According to SCAN, LaY (R-3m) (external pressure of 4 GPa) has an electronic DOS in a window of about ±0.2 eV centered on the Fermi energy of 0.907 states/eV per atom. At the r²SCAN level, MgHfHg$_{6}$ (P-6m2) shows an electronic DOS in a window of about ±0.2 eV centered on the Fermi energy of 0.460 states/eV per atom. According to LDA, VCrH (Cm) has an electronic DOS in a window of about ±0.2 eV centered on the Fermi energy of 0.624 states/eV per atom and a mean Fermi velocity ⟨v$_{F}$⟩ of 2.792 10⁵ m/s. According to LDA, AsTe (Fm-3m) has an electronic DOS in a window of about ±0.2 eV centered on the Fermi energy of 0.508 states/eV per atom and a mean Fermi velocity ⟨v$_{F}$⟩ of 15.35 10⁵ m/s. According to PBE, PdSn$_{4}$ (Ccce) (under uniaxial strain of -1.5% in the [001] direction, other dimensions fixed) has an electronic DOS in a window of about ±0.2 eV centered on the Fermi energy of 0.362 states/eV per atom, a strain-induced change in total energy of 1.751 meV/atom and a uniaxial normal stress (compression negative) of -1.247 GPa. According to PW91, face-centered cubic platinum has an electronic DOS in a window of about ±0.2 eV centered on the Fermi energy of 1.894 states/eV per atom and a mean Fermi velocity ⟨v$_{F}$⟩ of 4.091 10⁵ m/s. According to LAK, Ba$_{2}$AuSbTe$_{4}$ (Pmmm) (remark: doubtful) has an electronic DOS in a window of about ±0.2 eV centered on the Fermi energy of 0.241 states/eV per atom. According to PBEsol, cubic perovskite lanthanum cobalt oxide (external pressure of 2.5 GPa) has an electronic DOS in a window of about ±0.2 eV centered on the Fermi energy of 0.829 states/eV per atom and a spin polarization near the Fermi level of -80.24 %.